compound  symmetry  theory  remark  hole mass (harmonic mean over directions) [m_e]
SnPb4Se2Te3  Imm2, #44  DFT (LDA)  doubtful: the gap is so narrow that the bands may be inverted  0.084